Calculations on Mg6SbPN2 (space group P4/mmm) with DFT-r2SCAN yield a static dielectric constant κ of 33.8.
With r²SCAN+D4, we obtain for orthorhombic LuSI (space group Pmmn) a static dielectric constant κ of 8.8.
Calculations on rhombohedral NaSnCl3 (sodium tin trichloride) (space group R3c) with r²SCAN+rVV10 yield a static dielectric constant κ of 9.8.
With DFT-r2SCAN, we obtain for orthorhombic Lu(BF4)F2 (space group Pca21) a static dielectric constant κ of 5.5.